Simulation summary

HSE gives Mg and Ti co-doped wurtzite Al0.67Sc0.33N (8.33% and 8.33% of cation sites, respectively) (zero external stress, random alloy modelled by one Al24Sc16Ti4Mg4N48 SQS, no domain walls) (remark: not checked against measurements) a piezoelectric tensor component e31 of -0.70 C/m2, a piezoelectric tensor component e15 of -0.16 C/m2 and a thin-film piezoelectric stress constant e31,f (clamped) of -3.63 C/m2.

r2SCAN ΔSCF on r2SCAN+rVV10 geometries predicts that an O atom (in C6H20HfLaN3O2; bonded to 2 H and La; donating an H bond to O) of the adsorbed product of the step La-O-H* + Hf(NMe2)4 → La-O-Hf(NMe2)3* + HNMe2 (earlier: LaCp3 binds at O-H and loses Cp as CpH, then H2O replaces the grafted group's Cp with OH, releasing CpH (twice)) on α-cristobalite SiO2(101) with 4.9 single silanols per nm² (coverage 0.61 per nm²) (remark: its lab check passed, but had no case like this; the product may have lower forms) has an O 1s core-level shift excluding final-state screening, relative to the same line of the substrate of 0.77 eV.

rev-vdW-DF2 predicts that CH3C(CH3)CH3(ads) on HfN(100) with Hf/N termination (remark: the program warned about an electronic state) has a Bader charge on the adsorbate (net) of -0.69 e, a work-function difference between the surface with and without the adsorbate, one adsorbate per 1.03 nm² of 0.32 eV and a highest harmonic vibrational frequency of the adsorbate of 2956 cm⁻¹.

RPBE//r2SCAN+rVV10 gives the reaction Zn* + 2 F* + Ga(NMe2)3(g) → Zn vacancy + ZnF(NMe2)(g) + GaF(NMe2)2(g) at a top Zn atom (originally bonded to 5 F) on ZnF2(110) facet (1.65 nm² surface cell) (remark: r2SCAN+rVV10 missed its lab check on which materials etch) an overall ΔE per removed atom of 1.53 eV.